Computed values

CuAs2 [Pnnm], (100) surface, 11.9 Å film by GGA-PBE -> density of states within about 0.2 eV of the Fermi level 0.357 states/eV per atom
(010)-oriented Sn2Si2Ge3C surface [Cm, No. 8], slab thickness = 9.7 Å by GGA-PBEsol -> density of states within about 0.2 eV of the Fermi level 0.314 states/eV per atom